First-principles data

| compound | space group | system | method | formation energy [eV] |
|---|---|---|---|---|
| ZrAs2O7 | P21 | neutral oxygen-site vacancy, O-rich chemical potentials | DFT (r2SCAN) | 2.4 |